Computed values

According to PBEsol ΔSCF on r2SCAN+rVV10 geometries, a C atom (bonded to 2 H, O and C) of intact adsorbed BuOH on hydroxyl-covered monoclinic HfO₂(1̄11) with OH densities of 2.3 nm⁻² (terminal) and 2.3 nm⁻² (bridging) (adsorbate coverage of 0.76 per nm²) (remark: not checked against measurements) has a core-level C 1s binding-energy shift (relative to C bonded to 2 H, O and C in gaseous BuOH) of -0.34 eV.
According to r2SCAN+rVV10, the reaction HfCl4 → HfCl3* + Cl* at a full inhibitor layer of acetylacetone (enol) (bound by Hacac → C5H7O2* + ½ H2; 2.5 per nm²) on bare Ru(0001) (1.57 nm² cell) (remark: the inhibitors move aside, over an unknown barrier) has a TS bond length of the reacting Hf–Cl pair of 3.41 Å, a TS bond length of the reacting Hf–Ru pair of 4.32 Å and a TS bond length of the reacting Cl–Ru pair of 2.50 Å.
According to PBE0-D3(BJ), the gas-phase reaction SeMe(vinyl) → SeMe + vinyl (remark: not checked against measurements) has a bond dissociation enthalpy at 298 K of 306.1 kJ mol⁻¹ and an entropy of reaction, ΔS_rxn (T = 298 K, P = 1 bar) of 170 J/(mol K).
According to PBEsol on rescaled r2SCAN geometries, a free-standing 0.59 nm thick (001) film of niobium arsenide (#109) (4 atomic layers thick, inequivalent surfaces, Nb-terminated top covered by an ordered oxygen overlayer at 8.3 atoms nm⁻²) has a density of states at the Fermi energy per conductor atom of 0.382 states/(eV atom).
According to HSE06 ΔSCF on r2SCAN geometries, an In atom (with a share of the trapped electrons; neighbours O at 2.16, 2.19, 2.19, 2.25 and 2.55 Å; nearest metal Zn at 2.63 Å; 2.0 Å from the defect) at an O vacancy (charge 0; the missing O was bonded to 1 In, 1 Ga and 2 Zn; nearest metals Zn at 1.8 Å, Ga at 1.9 Å, In at 2.0 Å, Zn at 2.5 Å and Zn at 3.7 Å) in amorphous InGaZnO4 (cooled at 270 K/ps) (remark: not checked against measurements; a learned potential made the glass) has an indium 3d core-level binding energy minus its mean value in the film without defects of -0.42 eV.
At the HSE06 on r2SCAN geometries level, a Ga atom (bonded to 4 O at 1.82 to 1.95 Å) in amorphous In-Ga-Zn oxide (In:Ga:Zn = 1:1:2) (defect-free, quenched sample 1) (remark: such values missed their lab check; a learned potential made the glass) shows a ⁷¹Ga QCC (C_Q) of -21.8 MHz.
According to r2SCAN+rVV10, RP-phase Sr₂TiO₄ with 1 Zr_Ti per 4 f.u. (P4/m, cell relaxed at zero pressure) (remark: not checked against measurements) has a maximum displacement d_max of O from its ideal site of 0.30 Å.
At the RPBE level, a 6-atom Ir cluster on Ir(111) (lowest form found, unreacted with the surface) (remark: the same calculation in r2SCAN+rVV10 missed its lab check) shows an energy gain per atom on clustering of isolated adatoms (positive if clustering is favourable) of 0.87 eV, an energy to remove one atom from the cluster as an isolated adatom of 1.51 eV, a formation energy per metal atom (reference: bulk metal) of 0.94 eV, a cluster binding energy per atom with respect to atoms in vacuum (> 0 if bound) of 5.59 eV and a dissociation energy into adsorbed 3-atom and 3-atom clusters of 1.76 eV.
According to optB88-vdW//rev-vdW-DF2, Cl adatom on Si-terminated TaSi₂(101̄2) (remark: the same calculation in rev-vdW-DF2 missed its lab check on binding energies) has a ΔG_ads (harmonic approximation, 200 °C, 10 Pa) of -2.55 eV, a ΔG_ads (harmonic approximation, 300 °C, 10 Pa) of -2.34 eV and a ΔG_ads (harmonic approximation, 400 °C, 10 Pa) of -2.14 eV.
According to ωB97M-V/C-PCM//B3LYP-D4, the process HCl + GeCl₂(OH)(OGeH₃) → GeH₃(OH) + GeCl₃(OH) in the aqueous phase (non-ionized species at 1 mol·L⁻¹ in pure water, solvent not modeled explicitly) (remark: checked against only a few measurements) has a free-energy change ΔG from reactants to products at 25 °C of -14.3 kJ mol⁻¹.
At the ωB97X-D3(BJ) level, gaseous CHF2O (name: difluoromethoxy radical) shows a Hirshfeld partial charge on each fluorine atom of -0.10 e, a Hirshfeld charge of the CH group of 0.27 e, an O partial atomic charge (Hirshfeld) of -0.07 e, a Hirshfeld spin population ρ_spin of each F of 0.02, a Hirshfeld spin population of the CH fragment of 0.13 and an O Hirshfeld spin population of 0.84.
At the PBEsol level, CaPd2Si2 (I4/mmm) (r2SCAN structure) shows a G/A (ballistic) across (001) of 0.613 ×10¹⁵ S/m², a G/A (ballistic) across (100) of 0.682 ×10¹⁵ S/m², a G/A (ballistic) across (110) of 0.668 ×10¹⁵ S/m², a G/A (ballistic) across (101) of 0.684 ×10¹⁵ S/m² and a G/A (ballistic) across (111) of 0.681 ×10¹⁵ S/m².